First-principles data

the RPA on formation and cohesion (on r2SCAN's orbitals) predicts that NbRhGe (space group Pnma) has an energy of formation from the elements within the RPA of -0.68 eV atom⁻¹ and a cohesive energy in the random-phase approximation of 6.17 eV atom⁻¹.

the RPA on formation and cohesion (on r2SCAN's orbitals) predicts that Cs4CuAlTe4 (space group I222) has an energy of formation from the elements within the RPA of -1.07 eV atom⁻¹.